Formula & Space group & System & Functional & Remark & net magnetic moment μ [Bohr magnetons per atom] \\
\hline
Au2CrO2 & P-3m1 & -1% biaxial strain in the (0001) plane & AM05 & doubtful: the k-mesh, or the interpolation on it, may be too coarse & 0.54 \\
MoRuIrO6 & P3m1, No. 156 & ε_biax = +1% in the (0001) plane, all other strains zero & HSE12s & - & 0.16 \\
Sc3Co6Cd2In & C2/m, No. 12 & - & GGA-PBEsol & - & 0.09 \\
CoTaO3 & R-3, No. 148 & - & LDA & - & 0.40 \\